Simulation summary

compound, space group, case, method, result
GaAl4P5, Imm2, -, MACE-MPA-0+D3(BJ) (machine-learned potential), volume 20.2 Å³ per atom
InGaAlSb3 (indium gallium aluminum antimonide), P3m1, "(11-20) surface, slab thickness = 8.9 Å", PBE+D3, calculated smallest direct gap 1.192 eV